First-principles data

interface of BaHfₓTi₁₋ₓO₃ (x = 0.25) with SrSnO₃ grown on BaHf₀.₂₅Ti₀.₇₅O₃(001); a dielectric-dependent hybrid + spin-orbit coupling (remark: this method failed a lab check: barrier for electrons); E_c(SrSnO₃) - E_c(BaHf₀.₂₅Ti₀.₇₅O₃): 0.160 eV